DFT results

With r2SCAN meta-GGA, we obtain for Zn at the symmetric (10-11)[1-210] tilt GB in Ru (hcp) (substituted for Ru, areal solute concentration 2.53 atoms/nm²) a nearest-neighbor Zn-Ru distance (shortest) of 2.55 Å, a Bader charge of the Zn solute of 0.27 e and a change in grain boundary normal expansion with respect to the clean boundary of -0.02 Å.

With r2SCAN meta-GGA, we obtain for an O vacancy with added H near the interface of amorphous SiO2 on amorphous InGaZnO4 (2.2 Å into the amorphous InGaZnO4 from interface 1) (remark: one site in one model; a lower structure may be missing; the passivant doesn't stay bonded at the defect; includes a wider rearrangement of the stack; its depth differs with its charge; not checked against measurements) a binding energy relative to interstitial H 6.0 Å into amorphous InGaZnO4, bound positive, Fermi level at the amorphous InGaZnO4 valence band edge of 0.24 eV, an energy to release H to an interstitial site 6.0 Å into amorphous InGaZnO4, Fermi level at mid-gap of amorphous InGaZnO4 of 0.24 eV and an E_B, positive when bound, relative to interstitial H 6.0 Å deep in amorphous InGaZnO4, E_F = E_CBM of amorphous InGaZnO4 of 0.24 eV.